DFT results

an N vacancy with added Cl near the interface of Al2O3 on Al0.25Ga0.75N(0001), 1.5 Å into the Al0.25Ga0.75N from interface 1, the Ga face, (0001), of Al0.25Ga0.75N against Al2O3 by r2SCAN meta-GGA (remark: one site in one model; not checked against measurements) -> binding energy (positive if bound) relative to a free Cl atom (charge 0 before and after) 1.40 eV
Si0.75Ge0.25(001)/SiO2 interface with Si0.75Ge0.25 pseudomorphically strained to Si, Si dangling bond (backed by two Si and one Ge, a model of the Pb1 centre) with added Cl near the interface, at a depth of 1.0 Å in the Si0.75Ge0.25 from interface 1 by HSE06 hybrid DFT (remark: one site in one model; the site was built around H, so may be tight; a lower structure may be missing; its depth differs with its charge; not checked against measurements) -> binding energy (positive if bound) relative to a free Cl atom (charge 0 before and after) 3.05 eV, binding energy (positive if bound) relative to a free Cl atom (Fermi level at the VBM of Si0.75Ge0.25) 3.05 eV, binding energy (positive if bound) relative to a free Cl atom (Fermi level at mid-gap of Si0.75Ge0.25) 3.05 eV, binding energy (positive if bound) relative to a free Cl atom (Fermi level at the CBM of Si0.75Ge0.25) 2.92 eV
an O vacancy with added Cl near the interface of SiO2 on the polar faces of GaN, 0.7 Å into the amorphous SiO2 from interface 1, the Ga face, (0001), of GaN against SiO2 by HSE06 hybrid DFT (remark: one site in one model; not checked against measurements) -> binding energy (positive if bound) relative to a free Cl atom (charge +1 before and after) 4.50 eV, binding energy (positive if bound) relative to a free Cl atom (charge 0 before and after) 2.95 eV, binding energy (positive if bound) relative to a free Cl atom (Fermi level at the VBM of GaN) 2.48 eV, binding energy (positive if bound) relative to a free Cl atom (Fermi level at mid-gap of GaN) 4.08 eV
nitrogen-vacancy–chlorine complex near the interface of Si3N4-capped polar Al0.25Ga0.75N, interface 1, a-Si3N4 on the metal face of Al0.25Ga0.75N(0001), 1.2 Å into the Si3N4 by r2SCAN meta-GGA (remark: one site in one model; not checked against measurements) -> binding energy (positive if bound) relative to a free Cl atom (charge +2 before and after) 4.11 eV, binding energy (positive if bound) relative to a free Cl atom (charge +1 before and after) 1.38 eV, binding energy (positive if bound) relative to a free Cl atom (Fermi level at the VBM of Al0.25Ga0.75N) 3.43 eV, binding energy (positive if bound) relative to a free Cl atom (Fermi level at mid-gap of Al0.25Ga0.75N) 2.81 eV
regular Si-Si bond plus Cl near the nitrided-SiO2-on-Si(001) interface, 1.2 Å on the silicon side of interface no. 1 by HSE06 hybrid DFT (remark: one site in one model; the defect moves or rebonds away from this site; not checked against measurements) -> binding energy (positive if bound) relative to a free Cl atom (charge 0 before and after) 1.24 eV